Relaxed structures from a DFT study of these cases:
- bis(cyclopentadienyl)nickel adsorbed on a full inhibitor layer of aniline (bound by aniline → C6H6N* + ½ H2; 5.4 per nm²) on bare Cu(111)
- the reaction NiCp2 → C10H9Ni* + H* (by C-H scission; NiCp2 = bis(cyclopentadienyl)nickel) at a full inhibitor layer of aniline (bound by aniline → C6H6N* + ½ H2; 5.4 per nm²) on bare Cu(111)
- the reaction [C6H6N]* + NiCp2 → C5H5* + [C6H6N]Ni(C5H5) (NiCp2 = bis(cyclopentadienyl)nickel) at a full inhibitor layer of aniline (bound by aniline → C6H6N* + ½ H2; 5.4 per nm²) on bare Cu(111)
- bis(cyclopentadienyl)nickel adsorbed on a full inhibitor layer of aniline (bound by aniline → C6H6N* + ½ H2; 5.4 per nm²), less one molecule per cell, on bare Cu(111)
- the reaction NiCp2 → C10H9Ni* + H* (by C-H scission; NiCp2 = bis(cyclopentadienyl)nickel) at a full inhibitor layer of aniline (bound by aniline → C6H6N* + ½ H2; 5.4 per nm²), less one molecule per cell, on bare Cu(111)
- the reaction [C6H6N]* + NiCp2 → C5H5* + [C6H6N]Ni(C5H5) (NiCp2 = bis(cyclopentadienyl)nickel) at a full inhibitor layer of aniline (bound by aniline → C6H6N* + ½ H2; 5.4 per nm²), less one molecule per cell, on bare Cu(111)

They can include metastable forms and reference structures, such as a clean host or a free molecule. Learned potentials proposed many of the starting structures, and made any amorphous part.

A slab (C52Cu108H52N7Ni, net moment 2 μB), relaxed in r2SCAN+rVV10 with the first 54 atoms held:
220
Lattice="13.0813 0 0 -6.5407 11.3288 0 0 0 30" pbc="T T F"
Cu 2.907 0 6
Cu 7.267 0 6
Cu 11.628 0 6
Cu 0.727 1.259 6
Cu 5.087 1.259 6
Cu 9.448 1.259 6
Cu -1.454 2.518 6
Cu 2.907 2.518 6
Cu 7.267 2.518 6
Cu 0.727 3.776 6
Cu 5.087 3.776 6
Cu 9.448 3.776 6
Cu -1.454 5.035 6
Cu 2.907 5.035 6
Cu 7.267 5.035 6
Cu -3.634 6.294 6
Cu 0.727 6.294 6
Cu 5.087 6.294 6
Cu -1.454 7.553 6
Cu 2.907 7.553 6
Cu 7.267 7.553 6
Cu -3.634 8.811 6
Cu 0.727 8.811 6
Cu 5.087 8.811 6
Cu -5.814 10.07 6
Cu -1.453 10.07 6
Cu 2.907 10.07 6
Cu 1.454 0 8.056
Cu 5.814 0 8.056
Cu 10.174 0 8.056
Cu -0.727 1.259 8.056
Cu 3.634 1.259 8.056
Cu 7.994 1.259 8.056
Cu 1.454 2.518 8.056
Cu 5.814 2.518 8.056
Cu 10.174 2.518 8.056
Cu -0.727 3.776 8.056
Cu 3.634 3.776 8.056
Cu 7.994 3.776 8.056
Cu -2.907 5.035 8.056
Cu 1.454 5.035 8.056
Cu 5.814 5.035 8.056
Cu -0.727 6.294 8.056
Cu 3.634 6.294 8.056
Cu 7.994 6.294 8.056
Cu -2.907 7.553 8.056
Cu 1.454 7.553 8.056
Cu 5.814 7.553 8.056
Cu -5.087 8.811 8.056
Cu -0.727 8.811 8.056
Cu 3.634 8.811 8.056
Cu -2.907 10.07 8.056
Cu 1.454 10.07 8.056
Cu 5.814 10.07 8.056
Cu 8.685 -0.001 10.07
Cu 6.533 1.211 10.096
Cu 10.892 1.232 10.075
Cu 2.174 1.279 10.141
Cu -0.001 2.474 10.112
Cu 4.346 2.501 10.087
Cu 8.713 2.515 10.066
Cu 6.489 3.748 10.095
Cu 2.177 3.779 10.113
Cu 10.906 3.753 10.072
Cu 4.321 5.003 10.137
Cu 8.731 5.029 10.093
Cu 0.005 5.056 10.093
Cu -2.218 6.28 10.108
Cu 2.188 6.317 10.131
Cu 6.552 6.28 10.088
Cu 4.362 7.538 10.085
Cu 0.028 7.551 10.148
Cu -2.187 8.79 10.079
Cu 2.175 8.801 10.094
Cu -0.033 10.047 10.14
Cu 4.387 10.034 10.078
Cu -4.354 10.057 10.115
Cu -6.523 11.319 10.1
Cu -2.225 11.303 10.129
Cu -4.358 7.553 10.162
Cu 6.535 8.746 10.167
Cu 7.258 4.94 12.037
Cu 2.929 10.161 11.996
Cu 11.623 0.004 12.091
Cu 5.098 1.216 12.063
Cu 9.45 1.269 12.097
Cu 7.285 2.461 12.064
Cu 11.6 2.489 12.121
Cu 0.674 3.738 12.056
Cu 9.464 3.728 12.104
Cu -1.479 4.986 12.085
Cu 5.113 6.239 12.056
Cu -1.433 7.489 12.059
Cu 7.253 10.012 12.072
Cu 2.814 0.087 12.199
Cu 2.96 2.601 12.171
Cu 5.117 3.736 12.249
Cu 2.821 5.131 12.182
Cu 3.012 7.639 12.154
Cu -3.607 8.807 12.182
Cu 0.795 8.811 12.207
Cu 5.144 8.802 12.246
Cu -1.524 10.031 12.158
Cu 0.706 11.321 12.235
Cu 0.667 1.244 12.282
Cu 9.45 6.237 12.253
Cu 0.697 6.294 12.252
Cu 7.28 7.432 12.298
N 3.959 3.309 13.837
N 3.937 8.448 13.809
N -2.599 9.466 13.817
N 0.674 10.116 13.808
N 1.806 0.781 13.876
H 7.463 4.221 13.872
N 1.835 5.884 13.856
N 8.389 6.793 13.899
H -1.595 6.929 14.035
H 0.35 3.627 14.073
H 3.479 4.169 14.101
H 2.334 6.725 14.14
H 3.456 9.315 14.053
H -0.232 9.727 14.07
H 7.166 9.669 14.073
H -3.027 10.336 14.13
H 5.366 0.992 14.196
H 2.25 1.648 14.173
H 5.208 6.072 14.26
H -4.334 7.669 14.274
H 8.887 0.83 14.354
C 7.836 4.585 14.838
C 1.473 0.083 15.046
C 4.36 2.713 15.044
C 0.626 4.098 15.021
C 1.381 5.275 15.03
C 8.279 5.904 14.978
C -1.698 7.481 14.976
C 4.362 7.91 15.036
C -2.224 8.778 14.985
C -5.642 10.138 15.025
C 1.324 10.387 15.028
C 5.076 1.516 15.112
C 8.685 0.178 15.204
C 4.988 6.666 15.152
H 7.447 2.688 15.741
C 7.806 3.697 15.901
H 0.437 8.699 16.024
H -0.423 2.616 16.14
H -1.033 5.803 16.109
H 6.817 8.42 16.127
C 1.042 9.59 16.15
H 3.727 9.64 16.13
C 0.176 3.518 16.196
H 3.466 4.263 16.23
C -1.375 6.826 16.153
C 4.142 8.646 16.209
C -2.409 9.389 16.234
C 7.225 9.42 16.189
C 1.772 0.636 16.303
C 5.461 0.988 16.337
C 4.029 3.341 16.255
C 1.686 5.846 16.28
C 8.644 6.312 16.271
H 2.27 6.76 16.319
H -2.838 10.381 16.274
H 6.024 0.068 16.365
H 2.219 1.621 16.356
C 5.354 6.175 16.398
H -4.112 7.332 16.43
C 9.145 0.53 16.467
H 5.855 5.22 16.462
H 9.749 1.423 16.58
C 8.203 4.11 17.169
C 8.609 5.43 17.34
C 0.492 4.086 17.428
C -1.53 7.46 17.382
C -2.054 8.746 17.41
C -5.536 9.97 17.426
C 1.477 9.964 17.41
C 5.144 1.631 17.528
C 4.422 2.817 17.475
C 1.255 5.25 17.454
C 4.47 8.135 17.452
C -5.004 11.253 17.471
C 5.078 6.889 17.559
C 2.252 11.109 17.585
H 12.28 1.085 17.864
H 8.172 3.416 18.001
H 0.145 3.626 18.343
H 8.91 5.788 18.319
H -1.269 6.94 18.296
H 4.266 8.734 18.333
H 1.212 9.347 18.262
H 7.387 9.395 18.331
H 1.787 0.381 18.423
H 4.167 3.354 18.383
H 1.516 5.712 18.401
H -2.206 9.262 18.353
H 5.466 1.211 18.474
H 5.359 6.483 18.524
H 9.129 0.079 18.57
H 10.814 3.178 18.737
C 11.715 1.136 18.782
C 10.942 2.234 19.246
H 2.028 2.598 19.522
C 11.623 0.096 19.746
H 5.568 10.464 19.679
C 10.373 1.872 20.497
C 1.52 2.512 20.471
Ni -0.531 1.808 20.658
H 0.534 4.505 20.69
C 10.793 0.55 20.806
H 1.993 0.429 21.112
H 9.747 2.499 21.113
C 0.725 3.519 21.084
C 1.499 1.367 21.31
H 4 11.326 21.697
C 0.216 2.994 22.302
C 0.694 1.664 22.441
H -0.43 3.512 22.995
H 0.471 0.992 23.255

A slab (C52Cu108H52N7Ni, net moment 0.9 μB), relaxed in r2SCAN+rVV10 with the first 54 atoms held:
220
Lattice="13.0813 0 0 -6.5407 11.3288 0 0 0 30" pbc="T T F"
Cu 2.907 0 6
Cu 7.267 0 6
Cu 11.628 0 6
Cu 0.727 1.259 6
Cu 5.087 1.259 6
Cu 9.448 1.259 6
Cu -1.454 2.518 6
Cu 2.907 2.518 6
Cu 7.267 2.518 6
Cu 0.727 3.776 6
Cu 5.087 3.776 6
Cu 9.448 3.776 6
Cu -1.454 5.035 6
Cu 2.907 5.035 6
Cu 7.267 5.035 6
Cu -3.634 6.294 6
Cu 0.727 6.294 6
Cu 5.087 6.294 6
Cu -1.454 7.553 6
Cu 2.907 7.553 6
Cu 7.267 7.553 6
Cu -3.634 8.811 6
Cu 0.727 8.811 6
Cu 5.087 8.811 6
Cu -5.814 10.07 6
Cu -1.453 10.07 6
Cu 2.907 10.07 6
Cu 1.454 0 8.056
Cu 5.814 0 8.056
Cu 10.174 0 8.056
Cu -0.727 1.259 8.056
Cu 3.634 1.259 8.056
Cu 7.994 1.259 8.056
Cu 1.454 2.518 8.056
Cu 5.814 2.518 8.056
Cu 10.174 2.518 8.056
Cu -0.727 3.776 8.056
Cu 3.634 3.776 8.056
Cu 7.994 3.776 8.056
Cu -2.907 5.035 8.056
Cu 1.454 5.035 8.056
Cu 5.814 5.035 8.056
Cu -0.727 6.294 8.056
Cu 3.634 6.294 8.056
Cu 7.994 6.294 8.056
Cu -2.907 7.553 8.056
Cu 1.454 7.553 8.056
Cu 5.814 7.553 8.056
Cu -5.087 8.811 8.056
Cu -0.727 8.811 8.056
Cu 3.634 8.811 8.056
Cu -2.907 10.07 8.056
Cu 1.454 10.07 8.056
Cu 5.814 10.07 8.056
Cu 2.175 3.75 10.046
Cu 6.56 1.211 10.103
Cu 10.898 1.207 10.115
Cu 2.179 1.274 10.115
Cu -0.011 2.465 10.097
Cu 4.366 2.499 10.095
Cu 8.732 2.493 10.084
Cu 6.516 3.748 10.105
Cu 10.906 3.728 10.107
Cu 4.375 5.005 10.063
Cu 8.739 5.01 10.121
Cu -0.001 5.069 10.101
Cu -2.233 6.272 10.112
Cu 2.162 6.322 10.063
Cu 6.566 6.288 10.085
Cu -0.013 7.548 10.063
Cu 4.34 7.552 10.12
Cu -2.188 8.81 10.087
Cu 2.198 8.815 10.113
Cu 6.533 8.763 10.118
Cu -4.362 10.069 10.105
Cu -0.041 10.079 10.127
Cu 4.363 10.073 10.11
Cu -2.214 11.312 10.138
Cu 6.518 11.315 10.127
Cu -4.354 7.558 10.157
Cu 2.168 11.294 10.188
Cu 2.866 5.068 11.95
Cu 0.718 3.792 12.022
Cu 5.103 6.248 12.042
Cu -1.467 7.498 12.047
Cu 0.688 8.801 12.013
Cu 7.277 10.012 12.049
Cu 5.123 1.229 12.082
Cu 9.453 1.265 12.131
Cu 11.677 2.429 12.106
Cu 7.27 2.477 12.08
Cu -1.463 5.017 12.097
Cu 7.261 4.958 12.067
Cu 5.127 8.778 12.138
Cu 2.85 0.113 12.175
Cu 0.74 1.24 12.168
Cu 2.977 2.626 12.155
Cu 9.453 3.741 12.168
Cu 5.135 3.753 12.246
Cu 0.705 6.329 12.23
Cu 2.935 7.461 12.211
Cu -3.589 8.843 12.162
Cu 2.934 10.008 12.215
Cu -1.488 10.054 12.227
Cu 9.418 6.257 12.282
Cu 7.261 7.49 12.26
Cu 0.735 11.302 12.337
N 4.383 9.765 13.644
H 4.645 10.744 13.667
N 3.842 3.569 13.805
N 1.654 7.29 13.816
N -2.672 9.553 13.831
N 1.768 0.941 13.89
H 3.422 4.491 13.942
N 8.318 6.988 13.89
H 1.693 8.293 14.016
H 2.217 1.829 14.11
H 6.757 4.764 14.114
H -3.132 10.426 14.086
N 0.49 10.59 14.108
C 10.189 1.866 14.194
H -1.43 7.158 14.232
H -4.254 7.817 14.186
H 0.033 9.682 14.17
H 12.172 0.792 14.297
H 9.481 1.054 14.335
C 11.61 1.713 14.311
H 0.887 4.818 14.272
H 7.243 9.823 14.262
C 9.89 3.248 14.437
H 5.092 7.298 14.358
C -0.89 3.002 14.512
H 0.169 3.177 14.539
H 4.841 1.155 14.558
C -1.96 3.948 14.637
H 8.91 3.653 14.652
H -1.867 5.011 14.809
H 7.638 1.741 14.888
C 7.194 5.132 15.049
C -2.298 8.964 15.045
C 4.417 9.252 14.955
C 1.442 0.349 15.09
C 4.124 3.121 15.103
C 7.98 6.288 15.051
C 1.589 6.654 15.064
C -1.68 7.71 15.142
C 1.139 5.338 15.193
C 4.823 7.932 15.202
C -5.608 10.377 15.176
C 4.618 1.841 15.377
C 0.741 11.016 15.391
C 7.655 1.006 15.688
H 3.762 11.073 15.914
H 3.569 4.999 15.987
C 4.11 10.057 16.064
H 6.394 3.505 16.169
C 3.895 3.987 16.186
C 6.957 4.423 16.217
C 1.916 7.341 16.238
H 2.286 8.353 16.169
C -2.581 9.636 16.243
H -3.042 10.611 16.19
C 1.666 1.044 16.32
H 2.148 2.014 16.289
Ni 11.258 2.67 16.26
C 8.453 6.736 16.297
H -4.041 7.641 16.338
H 0.222 9.133 16.285
C 0.997 4.747 16.44
H -0.944 6.175 16.437
C -1.405 7.151 16.382
H 6.928 8.744 16.422
C 7.308 9.752 16.402
H 0.622 3.732 16.527
C 4.946 7.447 16.495
C 0.579 10.135 16.479
H 5.292 6.433 16.65
C 4.841 1.449 16.691
H 5.243 0.466 16.887
C 7.936 1.386 16.988
H 8.21 2.413 17.183
Cu -0.176 1.356 17.291
C 7.432 4.88 17.441
C 4.242 9.567 17.358
C 4.102 3.58 17.492
C 8.176 6.055 17.469
C 1.766 6.753 17.482
C -2.285 9.085 17.477
C 1.589 0.359 17.562
C 1.3 5.452 17.598
C -1.698 7.829 17.559
C 4.668 8.265 17.585
C -5.43 10.371 17.596
C 4.576 2.3 17.756
H 9.678 3.696 17.766
C 0.841 10.526 17.776
C 7.813 0.493 18.047
H 10.2 1.058 18.061
C 10.621 3.263 18.079
C 10.916 1.852 18.215
H 3.998 10.213 18.194
H 3.915 4.281 18.297
H 7.218 4.327 18.349
H 1.996 0.834 18.449
H 8.562 6.442 18.406
H 2.026 7.326 18.365
H -2.511 9.65 18.375
H -1.459 7.387 18.519
H -5.515 9.835 18.533
H 1.183 4.983 18.565
H 4.78 7.886 18.594
H 0.698 9.812 18.581
H 4.765 1.972 18.772
C -1.481 3.968 18.829
H -1.409 5.045 18.88
H 8.02 0.814 19.062
C 12.042 1.749 19.127
C -0.637 3.06 19.468
H 12.343 0.841 19.636
H 0.193 3.308 20.114

A slab (C52Cu108H52N7Ni, net moment 1.6 μB), relaxed in r2SCAN+rVV10 with the first 54 atoms held:
220
Lattice="13.0813 0 0 -6.5407 11.3288 0 0 0 30" pbc="T T F"
Cu 2.907 0 6
Cu 7.267 0 6
Cu 11.628 0 6
Cu 0.727 1.259 6
Cu 5.087 1.259 6
Cu 9.448 1.259 6
Cu -1.454 2.518 6
Cu 2.907 2.518 6
Cu 7.267 2.518 6
Cu 0.727 3.776 6
Cu 5.087 3.776 6
Cu 9.448 3.776 6
Cu -1.454 5.035 6
Cu 2.907 5.035 6
Cu 7.267 5.035 6
Cu -3.634 6.294 6
Cu 0.727 6.294 6
Cu 5.087 6.294 6
Cu -1.454 7.553 6
Cu 2.907 7.553 6
Cu 7.267 7.553 6
Cu -3.634 8.811 6
Cu 0.727 8.811 6
Cu 5.087 8.811 6
Cu -5.814 10.07 6
Cu -1.453 10.07 6
Cu 2.907 10.07 6
Cu 1.454 0 8.056
Cu 5.814 0 8.056
Cu 10.174 0 8.056
Cu -0.727 1.259 8.056
Cu 3.634 1.259 8.056
Cu 7.994 1.259 8.056
Cu 1.454 2.518 8.056
Cu 5.814 2.518 8.056
Cu 10.174 2.518 8.056
Cu -0.727 3.776 8.056
Cu 3.634 3.776 8.056
Cu 7.994 3.776 8.056
Cu -2.907 5.035 8.056
Cu 1.454 5.035 8.056
Cu 5.814 5.035 8.056
Cu -0.727 6.294 8.056
Cu 3.634 6.294 8.056
Cu 7.994 6.294 8.056
Cu -2.907 7.553 8.056
Cu 1.454 7.553 8.056
Cu 5.814 7.553 8.056
Cu -5.087 8.811 8.056
Cu -0.727 8.811 8.056
Cu 3.634 8.811 8.056
Cu -2.907 10.07 8.056
Cu 1.454 10.07 8.056
Cu 5.814 10.07 8.056
Cu 2.191 8.809 10.033
Cu 8.685 0.032 10.09
Cu 6.535 1.218 10.114
Cu 10.897 1.225 10.136
Cu 2.183 1.273 10.133
Cu -0.007 2.47 10.132
Cu 4.348 2.494 10.096
Cu 8.723 2.508 10.087
Cu 6.492 3.75 10.101
Cu 10.91 3.727 10.096
Cu 2.178 3.781 10.113
Cu -0.003 5.044 10.093
Cu 4.318 4.997 10.132
Cu 8.72 5.025 10.088
Cu -2.236 6.271 10.108
Cu 2.182 6.319 10.116
Cu 6.549 6.278 10.087
Cu -0.002 7.522 10.084
Cu 4.374 7.547 10.076
Cu 6.54 8.744 10.136
Cu -2.175 8.806 10.093
Cu -4.345 10.055 10.104
Cu -0.037 10.07 10.129
Cu 4.393 10.064 10.088
Cu -6.533 11.323 10.099
Cu -4.358 7.551 10.163
Cu -2.21 11.296 10.153
Cu 5.105 6.249 12.044
Cu -1.441 7.479 12.045
Cu 0.769 8.747 12
Cu 2.862 10.152 11.957
Cu 5.104 1.221 12.09
Cu 7.28 2.461 12.089
Cu 0.695 3.773 12.069
Cu 9.438 3.759 12.091
Cu 7.253 4.934 12.053
Cu -1.479 4.996 12.089
Cu 3.022 7.677 12.093
Cu 7.305 9.986 12.054
Cu 2.875 0.054 12.193
Cu 0.778 1.251 12.208
Cu 9.433 1.293 12.198
Cu -1.445 2.535 12.212
Cu 2.955 2.634 12.177
Cu 5.122 3.735 12.246
Cu 2.82 5.188 12.184
Cu 0.676 6.289 12.245
Cu -3.582 8.782 12.16
Cu 5.147 8.78 12.248
Cu 5.12 11.319 12.24
Cu 9.433 6.215 12.274
Cu 7.274 7.42 12.284
Cu -1.471 10.015 12.289
Cu 0.692 11.298 12.31
H 5.923 10.061 12.974
C 11.177 1.076 13.798
N 3.9 3.406 13.822
N 1.891 6.141 13.829
N 3.74 8.664 13.763
N 1.848 0.691 13.862
N 8.293 6.75 13.899
N -2.666 9.327 13.851
H 0.2 9.258 13.88
H 3.261 9.557 13.9
N 0.51 10.235 13.936
H 3.511 4.328 14.021
H 6.869 4.402 13.992
H 2.33 7.047 13.99
H -1.493 6.851 14.055
H 2.31 1.549 14.155
H 7.393 9.501 14.157
H -3.124 10.179 14.167
H 0.822 3.799 14.348
H -4.321 7.581 14.253
H 9.15 0.357 14.36
H 4.77 0.89 14.422
C 9.879 1.155 14.392
C -1.169 2.166 14.372
H -0.092 2.2 14.378
H 5.056 6.425 14.463
C 7.301 4.742 14.94
C 1.49 0.03 15.05
C 8.021 5.937 15.008
C -1.719 7.354 15.001
C 4.196 8.318 15.039
C -2.318 8.619 15.01
H 7.39 1.267 15.112
C 4.136 2.847 15.088
C 1.57 5.644 15.09
C -5.545 10.052 15.081
C 1.012 4.381 15.246
C 4.564 1.531 15.281
C 9.811 2.266 15.307
C 11.07 2.913 15.282
C 4.828 7.096 15.293
C 0.673 10.474 15.29
H -1.812 3.913 15.639
H 8.906 2.693 15.708
C 7.41 0.432 15.8
H 0.458 8.408 15.827
H 6.483 3.066 15.98
H 3.466 10.134 15.951
C 7.059 3.976 16.071
H 3.61 4.667 16.098
H -0.951 5.721 16.141
C 3.941 9.173 16.127
C 3.914 3.638 16.226
C 1.845 6.391 16.248
C -1.421 6.693 16.183
H 2.294 7.368 16.162
H 6.89 8.391 16.243
C 0.621 9.408 16.203
C 1.705 0.656 16.29
H 2.096 1.664 16.311
C 8.483 6.326 16.276
C -2.621 9.172 16.264
C 7.276 9.399 16.272
H -3.122 10.127 16.302
H -4.064 7.257 16.37
C 0.735 3.878 16.503
C 4.717 1.032 16.566
H 0.306 2.893 16.586
C 5.125 6.718 16.593
H 5.033 0.01 16.699
H 5.594 5.762 16.768
Ni 10.959 1.736 16.95
C 7.523 0.639 17.162
C 7.52 4.381 17.317
C 8.241 5.566 17.407
C -1.698 7.271 17.416
C -2.31 8.518 17.444
C 4.231 8.778 17.422
H 7.634 1.651 17.527
C 4.095 3.14 17.503
C 1.569 5.884 17.504
C -5.529 10.008 17.488
C -5.038 11.307 17.483
C 1.006 4.623 17.646
C 0.714 9.623 17.563
C 4.492 1.822 17.685
C 4.816 7.541 17.668
C 0.877 10.911 18.059
H 7.269 3.807 18.201
H 0.641 8.777 18.236
H 3.984 9.44 18.243
H -1.445 6.75 18.331
H 1.747 0.474 18.416
H 3.923 3.795 18.351
H 8.609 5.92 18.364
H 1.807 6.484 18.376
H -2.555 8.994 18.387
H 7.396 9.47 18.416
H 0.252 2.177 18.524
C -0.803 1.992 18.616
H -1.703 4.04 18.628
H 0.801 4.224 18.632
H 5.645 11.096 18.595
C 11.672 0.71 18.664
H 4.631 1.408 18.677
C 11.249 2.97 18.695
H 5.041 7.224 18.68
H 9.541 0.107 18.834
C 10.274 0.892 18.79
C 10.011 2.288 18.806
H 9.044 2.758 18.854
H 0.909 11.091 19.127

A slab (C41Cu108H41N6), relaxed in r2SCAN+rVV10 with the first 54 atoms held:
196
Lattice="13.0813 0 0 -6.5407 11.3288 0 0 0 30" pbc="T T F"
Cu 2.907 0 6
Cu 7.267 0 6
Cu 11.628 0 6
Cu 0.727 1.259 6
Cu 5.087 1.259 6
Cu 9.448 1.259 6
Cu -1.454 2.518 6
Cu 2.907 2.518 6
Cu 7.267 2.518 6
Cu 0.727 3.776 6
Cu 5.087 3.776 6
Cu 9.448 3.776 6
Cu -1.454 5.035 6
Cu 2.907 5.035 6
Cu 7.267 5.035 6
Cu -3.634 6.294 6
Cu 0.727 6.294 6
Cu 5.087 6.294 6
Cu -1.454 7.553 6
Cu 2.907 7.553 6
Cu 7.267 7.553 6
Cu -3.634 8.811 6
Cu 0.727 8.811 6
Cu 5.087 8.811 6
Cu -5.814 10.07 6
Cu -1.453 10.07 6
Cu 2.907 10.07 6
Cu 1.454 0 8.056
Cu 5.814 0 8.056
Cu 10.174 0 8.056
Cu -0.727 1.259 8.056
Cu 3.634 1.259 8.056
Cu 7.994 1.259 8.056
Cu 1.454 2.518 8.056
Cu 5.814 2.518 8.056
Cu 10.174 2.518 8.056
Cu -0.727 3.776 8.056
Cu 3.634 3.776 8.056
Cu 7.994 3.776 8.056
Cu -2.907 5.035 8.056
Cu 1.454 5.035 8.056
Cu 5.814 5.035 8.056
Cu -0.727 6.294 8.056
Cu 3.634 6.294 8.056
Cu 7.994 6.294 8.056
Cu -2.907 7.553 8.056
Cu 1.454 7.553 8.056
Cu 5.814 7.553 8.056
Cu -5.087 8.811 8.056
Cu -0.727 8.811 8.056
Cu 3.634 8.811 8.056
Cu -2.907 10.07 8.056
Cu 1.454 10.07 8.056
Cu 5.814 10.07 8.056
Cu 8.684 -0.001 10.068
Cu 6.532 1.205 10.1
Cu 10.917 1.234 10.115
Cu 2.163 1.296 10.114
Cu -0.022 2.495 10.119
Cu 4.34 2.495 10.102
Cu 8.714 2.511 10.061
Cu 6.483 3.745 10.092
Cu 10.908 3.742 10.088
Cu 2.186 3.772 10.146
Cu 4.32 4.999 10.136
Cu 8.721 5.032 10.078
Cu 0.01 5.051 10.107
Cu -2.223 6.28 10.097
Cu 2.187 6.302 10.141
Cu 6.547 6.283 10.085
Cu 4.366 7.536 10.071
Cu -2.191 8.789 10.091
Cu 2.173 8.788 10.079
Cu -4.371 10.038 10.084
Cu -0.028 10.032 10.15
Cu 4.389 10.043 10.082
Cu -6.539 11.325 10.113
Cu -2.181 11.292 10.076
Cu 0.03 7.537 10.151
Cu 8.719 7.549 10.167
Cu 6.535 8.754 10.182
Cu 2.873 0.044 12.013
Cu 7.242 4.944 12.027
Cu 2.895 10.14 11.972
Cu 5.09 1.199 12.067
Cu 9.422 1.264 12.077
Cu 7.271 2.452 12.062
Cu 0.691 3.762 12.085
Cu 9.426 3.753 12.064
Cu -1.475 5.026 12.075
Cu 5.112 6.224 12.056
Cu -1.432 7.495 12.056
Cu 3.02 7.621 12.11
Cu -5.796 10.039 12.107
Cu 5.074 11.271 12.147
Cu 0.756 1.26 12.194
Cu 11.586 2.551 12.203
Cu 5.099 3.713 12.239
Cu 2.834 5.118 12.22
Cu 9.447 6.245 12.238
Cu -3.625 8.818 12.198
Cu 0.791 8.793 12.207
Cu 5.147 8.767 12.229
Cu -1.54 10.026 12.18
Cu 2.929 2.52 12.286
Cu 0.703 6.274 12.324
Cu 7.274 7.449 12.313
Cu 0.684 11.299 12.263
N 3.909 8.448 13.797
N 0.579 10.069 13.837
N 3.974 3.293 13.855
H 7.322 4.237 13.853
N 1.982 6.013 13.896
N 8.382 6.76 13.889
N -2.702 9.482 13.875
H 2.429 6.919 14.034
H 3.311 9.242 14.019
H 3.55 4.18 14.123
H -1.52 7.044 14.062
H -0.301 9.604 14.061
H 5.058 0.824 14.205
H -3.129 10.358 14.17
C 12.758 0.118 14.294
C 11.35 0.286 14.253
C 0.284 1.406 14.305
C 11.07 1.69 14.273
C -0.786 2.379 14.301
H 5.179 6.116 14.315
H -4.325 7.624 14.275
H 8.49 0.907 14.491
H 10.115 2.15 14.485
H -0.698 3.425 14.542
H 1.259 3.588 14.51
H 6.723 10.506 14.49
H 4.092 10.859 14.498
H 1.302 1.593 14.624
C 7.772 4.556 14.801
C 8.274 5.853 14.949
C -1.714 7.541 15.018
C 4.467 8.029 15.02
C -2.344 8.793 15.043
C 4.926 1.408 15.12
C 4.379 2.692 15.057
C 1.172 10.345 15.083
C 1.73 5.525 15.183
C 5.092 6.79 15.172
C 8.404 0.205 15.317
C 1.301 4.218 15.388
H 7.293 2.676 15.698
C 7.727 3.656 15.854
H 0.415 8.565 16.014
H -0.885 5.907 16.121
H 3.84 9.797 16.088
H 3.826 4.4 16.243
C 8.672 6.229 16.241
C -1.356 6.881 16.183
H 2.336 7.324 16.205
C 4.35 8.846 16.157
C 0.963 9.483 16.171
C 5.33 0.867 16.334
C 4.241 3.401 16.262
C 1.954 6.32 16.32
C -2.626 9.342 16.307
C 5.559 6.38 16.411
H -4.085 7.246 16.414
H -3.137 10.298 16.366
H -0.781 11.207 16.358
H 6.011 5.405 16.509
C 8.875 0.525 16.584
H 9.4 1.461 16.734
C 1.024 3.73 16.656
H 0.688 2.706 16.774
C 8.186 4.029 17.113
C 8.645 5.33 17.294
C -1.592 7.465 17.423
C 4.827 8.435 17.391
C 1.407 9.817 17.439
C 5.19 1.58 17.517
C 4.641 2.856 17.469
C 5.434 7.194 17.53
C -2.236 8.697 17.472
C 1.701 5.828 17.589
C 2.1 11.005 17.658
C 1.211 4.537 17.772
H 8.141 3.33 17.939
H 4.704 9.091 18.246
H 8.975 5.662 18.273
H -1.296 6.954 18.33
H 1.209 9.136 18.26
H 4.527 3.445 18.372
H 1.893 6.466 18.445
H -2.45 9.165 18.427
H 5.514 1.143 18.454
H 5.807 6.858 18.489
H 2.448 11.268 18.65
H 1.01 4.156 18.765

A molecule (C11H11NNi, net moment 2 μB), relaxed in r2SCAN+rVV10:
24
C11H11NNi
N -0.378 1.18 0.456
C 0.644 0.641 1.196
C 1.177 -0.62 0.875
C 2.208 -1.163 1.619
C 2.745 -0.475 2.705
C 2.227 0.774 3.035
C 1.194 1.327 2.297
H -0.646 2.086 0.828
H 0.76 -1.158 0.031
H 2.601 -2.137 1.351
H 3.552 -0.905 3.284
H 2.632 1.324 3.877
H 0.797 2.302 2.561
Ni -1.306 0.628 -0.992
C -1.298 0.379 -3.099
C -2.631 0.463 -2.607
C -2.85 -0.63 -1.723
C -1.648 -1.383 -1.66
C -0.691 -0.76 -2.509
H -0.829 1.068 -3.783
H -3.349 1.229 -2.856
H -3.761 -0.839 -1.184
H -1.48 -2.255 -1.048
H 0.33 -1.078 -2.654
